Calculated properties

- EuMgC₂O₆ (R3̄): DFT-r2SCAN calculated smallest direct gap 1.09 eV
- Rb₃ScB₂O₆ (P3̄m1): DFT-r2SCAN effective hole mass parallel to the ab plane 1.3 mₑ